[r2SCAN] HfCrN2 in No. 166: EFG Vzz (Cr) = 1.48 ×10²¹ V/m², chromium electric field gradient (EFG) asymmetry parameter = 0.00, modulus of the chromium nuclear quadrupole coupling e²Qq/h = 5.36 MHz, maximum chromium nuclear quadrupole resonance (NQR) frequency = 2.68 MHz, EFG Vzz (Hf) = 3.67 ×10²¹ V/m², hafnium electric field gradient (EFG) asymmetry parameter = 0.00
[r2SCAN+rVV10 shifted to the HSE06 gap] Li2Cu2Br5 in P-1: index of refraction at 60° to the b-axis for a wavelength of 589 nm = 0.10, refractive index at 589 nm in a direction 13° from the a axis = 1.74, index of refraction at 32° to the b-axis for a wavelength of 589 nm = 1.87
[r2SCAN] La4Bi2O9 in P1: Bi 6p orbital occupancy per atom = 1.5, Bi 6p-band center vs. VBM (occupied states) = -3.21 eV, O 2p orbital occupancy per atom = 4.8, O 2p-band center vs. VBM (occupied states) = -1.83 eV
[r2SCAN] V5CrRu2 in I4/mmm: V 3d projected DOS at the Fermi level (states/eV per V atom) = 0.38, Cr 3d projected DOS at the Fermi level (states/eV per Cr atom) = 0.34, Ru 4d projected DOS at the Fermi level (states/eV per Ru atom) = 0.18